Calculated properties

With PET-MAD-S 1.6 (machine-learned potential), we obtain for CaCuP in #194 an enthalpy of formation of -1.0 eV atom⁻¹. Calculations on neutral interstitial tin (Sn(i)) in ordered SnSe0.5Te0.5 in #166 (28-atom cell, from the pure elements) with DFT (PBE) yield an energy of formation of 2.3 eV. Calculations on the (11-20) surface plane of NaSbTe2 in #156 (10.4 Å film) with r2SCAN meta-GGA (remark: doubtful: the cells may differ in a second way, such as a distortion that only some of them made, so their differences needn't come from the stated change) yield an ionisation energy of 5.1 eV. With r2SCAN meta-GGA, we obtain for silicon substituting for arsenic (Si(As)) in ordered NbAs0.5P0.5 in #44 (1 in 9) a substitution energy E_sub of 1.0 eV. With PBE+D3(BJ), we obtain for Hf2ZrTiCl16 in P1 an enthalpy of formation of -1.9 eV atom⁻¹. Calculations on the (110) surface plane of IrCo2Ag in #47 (8.5 Å film) with DFT (PBE) yield a net magnetization of 1.0 μ_B/atom. Calculations on the (11-20) surface plane of ordered AlP0.2As0.8 in #160 (8.0 Å film) with DFT (PBEsol) yield a calculated energy band gap of 1.1 eV. With DFT (PBE), we obtain for CdSiNSb in #156 a calculated energy band gap of 0.0 eV. With GLLB-SC, we obtain for ordered Ga2Se1.5S1.5 in #1 an electron effective mass m* of 0.22 m₀. With DFT (PBE), we obtain for ZrCoBi in #216 (remark: doubtful) a total (electronic + ionic) dielectric constant of 31. Calculations on a two-dimensional structure of ordered W0.5Mo0.5S2 in #51 (1 layer) with PET-OMAD-S+D3(BJ) (machine-learned potential) yield an enthalpy of formation of -0.9 eV atom⁻¹. Calculations on the (11-20) surface of LaY in P3m1 (7.4 Å film) with r2SCAN meta-GGA yield a workfunction of 2.8 eV. With DFT (PBEsol), we obtain for Hf2TiVO8 in #2 (remark: doubtful) a mean density of states in a window of roughly ±0.4 eV centred on E_F of 0.278 states/eV per atom and a degree of spin polarisation around E_F of 96.19 %. Calculations on ordered WSe1.5Te0.5 in #12 with PBE+D3(BJ) (remark: doubtful) yield an electron effective mass m* of 0.50 m₀. Calculations on a (0001) slab of LiHg3 (about 7 Å thick, with Au for the outermost Hg) with r2SCAN meta-GGA yield a workfunction of 4.3 eV. Calculations on IrInBi in F-43m with DFT-LDA yield an atomic volume of 22 Å3/atom. Calculations on a neutral missing sulfur atom (v(S)) (site 2 of 3) in ordered SnS1.5Te0.5 in #156 (24-atom cell) with PBE+D3(BJ) yield an average outward movement of the atoms coordinating the defect site of -0.164 angstrom and a maximum atomic displacement in the host lattice of 0.356 angstrom. Calculations on YBiGa2O6 in R3 with DFT (PBE) yield an electron effective mass m* of 0.67 m₀. With DFT (PBE), we obtain for neutral interstitial fluorine (F(i)) in ordered Sn0.25Ge0.75 in #186 (32-atom cell, Ge-rich) an energy of formation of -2.4 eV. Calculations on neutral interstitial ruthenium (Ru(i)) in hexagonal close-packed ruthenium metal (36-atom cell, from the pure elements) with DFT (PBEsol) yield an energy of formation of 9.7 eV. With DFT (PBE), we obtain for a neutral missing platinum atom (v(Pt)) in CaF2-type platinum dialuminide (48-atom cell) an average outward movement of the atoms coordinating the defect site of -0.026 angstrom and a maximum atomic displacement in the host lattice of 0.039 angstrom. Calculations on CsRbBi2F8 in #10 with r2SCAN meta-GGA (remark: doubtful) yield an electron effective mass m* of 1.33 m₀. With LAK, we obtain for Bi substituting for Te (site 3 of 3) in Zn4SeTe3 in R3m (1 in 12) (remark: doubtful: the moment doesn't fit the electron count, so bands are partly filled on this k-mesh) a total spin moment m_s of the cell of 0.778 μB and a largest single-site spin moment (m_max) of 0.346 μB. Calculations on As substituting for Se (site 1 of 2) in NbSeTe in P-6m2 (1 in 12) with MACE-MPA-0 (machine-learned potential) (remark: doubtful: it includes the strain energy of another functional's geometry) yield a substitution energy E_sub of 1.2 eV. With r2SCAN meta-GGA, we obtain for scandium substituting for titanium (Sc(Ti)) in TiAl3 (titanium trialuminide) in #12 (1 in 6) a mean density of states in a window of roughly ±0.4 eV centred on E_F of 0.550 states/eV per atom. Calculations on a two-dimensional structure of ordered MoSe0.5S1.5 with DFT-LDA yield a mean distance to the closest neighbouring atom of 2.393 angstrom, a separation of the outermost nuclei along the surface normal of 3.254 angstrom, a lattice constant a of 3.147 angstrom, a unit-cell parameter b of 5.445 angstrom, an average distance from S to its 3 nearest neighbors of 2.376 angstrom and an average distance from Se to its 3 nearest neighbors of 2.497 angstrom. With DFT (PBEsol), we obtain for the (110) surface plane of zinc blende cadmium(II) telluride in #216 (11.4 Å film) a mean distance to the closest neighbouring atom of 2.780 angstrom, a distance between the top and bottom atomic planes of the slab of 9.619 angstrom and a minimum atomic pair distance r_min of 2.760 angstrom. Calculations on a neutral Sb-on-Ga antisite (next to 4 As) in In4Ga2As5Sb in P3m1 (36-atom cell, from the pure elements) with PET-OMat-S (machine-learned potential) yield an energy of formation of 1.2 eV. Measurements on PbS (Fm-3m) find a work function of 4.8 eV. With DFT-LDA, we obtain for the (110) surface plane of galena (lead sulphide) (10.4 Å film) a workfunction of 4.5 eV. Calculations on calcium substituting for strontium (Ca(Sr)) (10-fold site) in Sr4As2O in #139 (1 in 20) with PBEsol+D3(BJ) (remark: doubtful: it includes the strain energy of another functional's geometry) yield a substitution energy E_sub of 0.3 eV. With DFT (PBE), we obtain for germanium substituting for silicon (Ge(Si)) in VCoSi in #216 (1 in 8) a lattice constant a of 5.429 angstrom, an avg. dopant–NN distance (4 neighbors) of 2.381 angstrom and a relative variation of the volume per atom of 0.671 %. With r2SCAN meta-GGA, we obtain for the (11-20) surface plane of CoAgCu in #156 (4.0 Å film) (remark: not the ground state; doubtful: it includes the strain energy of another functional's geometry) a surface energy σ of 1.4 J m-2.